Simulation summary

1. CsLiGa2S2Cl4 (space group P1): HSEsol energy of formation -1.46 eV per atom
2. Ba3GaBi3PF2 (space group Pma2): r2SCAN+rVV10 energy of formation -1.74 eV per atom
3. NiTa2O6 (space group P321): r2SCAN+U energy of formation -2.77 eV per atom
4. Na9CoGe6O18 (space group R3c): r2SCAN+rVV10 energy of formation -1.89 eV per atom